First-principles data

## CaPb2Te3 (P-3m1)
r2SCAN+SOC results
reciprocal of the direction-averaged inverse hole effective mass: 0.120 m₀

## KIBr2 (#166)
r2SCAN meta-GGA results
reciprocal of the direction-averaged inverse hole effective mass: 1.959 m₀

## Ca3Y3As2PS3 (Cm)
DFT (PBEsol) results
remark: doubtful: the gap is so narrow that the bands may be inverted
reciprocal of the direction-averaged inverse hole effective mass: 0.364 m₀

## Mg2CdZnO4 (Cm)
DFT-LDA results
remark: doubtful
reciprocal of the direction-averaged inverse hole effective mass: 0.772 m₀

## ScIn2Ga2N5 (Cm)
DFT (PBEsol) results
remark: doubtful
reciprocal of the direction-averaged inverse hole effective mass: 0.491 m₀

## Ge2Sb4STe7 (#6)
DFT (PBEsol) results
remark: doubtful: the gap is so narrow that the bands may be inverted
reciprocal of the direction-averaged inverse hole effective mass: 0.377 m₀

## Ga3BP4 (Amm2)
r2SCAN-L results
reciprocal of the direction-averaged inverse hole effective mass: 0.330 m₀
mixing energy relative to GaP and BP in the P42/mnm structure: 146.7 meV/atom

## AgSbS2 (P2/c)
DFT (PBEsol) results
reciprocal of the direction-averaged inverse hole effective mass: 0.487 m₀